First-principles data

formula  symmetry  functional  formation energy from the elements [eV/atom]
orthorhombic Ca$_3$Lu$_2$CrFe$_4$C$_{10}$  Amm2, orthorhombic  PBEsol  -0.14
trigonal Fe$_2$TcO$_5$  P$\bar{3}$c1, trigonal  HSE06  -1.66
monoclinic TlCuCd$_3$Zn$_7$Co$_2$S$_{13}$  Cm, monoclinic  r2SCAN  -0.76
AlHfO2(BO3)  C2/c  r2SCAN  -3.22
monoclinic Co$_2$F$_7$  C2/c, monoclinic  r2SCAN+U  -1.84
CuAu2GeP2  P-1  r2SCAN+rVV10  -0.09
hexagonal K$_2$ZnSn  P6$_3$/mmc, hexagonal  r2SCAN+rVV10  -0.17
tetragonal Zr$_2$WB$_2$  P4/mbm, tetragonal  r2SCAN  -0.54